Calculated properties

MoSi2-type Au2Al (101) (space group I4/mmm), 15.6 Å film
functional: PBEsol
density of states within about 0.2 eV of the Fermi level: 0.236 states/eV per atom

hexagonal Sc3RhIn3Sn2 (space group P-62m)
functional: PBEsol+DMFT
largest lasting moment of a d shell in the paramagnet: 0.025 μB
largest instantaneous moment of a d shell: 1.158 μB
mass enhancement of the quasiparticles: 1.010

tetragonal TaPdZn2 (110) (space group P4/mmm), 8.1 Å film
functional: PBEsol
work function: 4.56 eV

2H-AgAlO2 (10-10), 10.0 Å film
functional: HISS
electron affinity: 3.06 eV